Calculated properties

At the HSE06 (partly with r²SCAN force constants) + T-matrix and Boltzmann transport level, an As interstitial defect (As_i) in 3C-SiC (#216) (defect charge +1, spin moment 2 μB, concentration 1·10²⁰ cm⁻³, neglecting scattering by free electrons and holes) (remark: the same calculation in r2SCAN missed its lab check on dopants that give free carriers; the defect's scattering is probably a little low; leaves out scattering by the defect's spin or reorientation; may not be converged in the phonon mesh; rough, as a distortion around the defect is nearly unstable) shows a lattice thermal conductivity at 300 K (free paths limited by boundaries to 20 nm) of 25.5 W/(m K), a lattice thermal conductivity at 300 K (free paths limited by boundaries to 100 nm) of 47.3 W/(m K) and a lattice thermal conductivity at 300 K (free paths limited by boundaries to 1000 nm) of 68.8 W/(m K).